We ran ωB97M-V/SMD//B3LYP-D4 on the second intermediate in the aqueous cleavage of the Si-B bond of SiF3-BH3⁻ (a cluster model of boron-doped silicon) by F⁻ (3 further explicit waters, etchant at 1 mol/L, associative path; at this point: adduct) (remark: continuum solvation is poor at so high a charge) and found that its Si-B WBO (bond to leaving group) is 0.32, its IAO partial charge of the central Si is 1.94 e, its IAO charge q(B) of the leaving atom is -0.36 e and its new-bond Si–O Wiberg index is 0.75.

We ran ωB97M-V/SMD//B3LYP-D4 on the second intermediate in the aqueous cleavage of the Si-B bond of SiF3-BH3⁻ (a cluster model of boron-doped silicon) by HF (3 further explicit waters, etchant at 1 mol/L, associative path; at this point: adduct) and found that its Si-B WBO (bond to leaving group) is 0.36, its IAO partial charge of the central Si is 1.98 e and its IAO charge q(B) of the leaving atom is -0.31 e.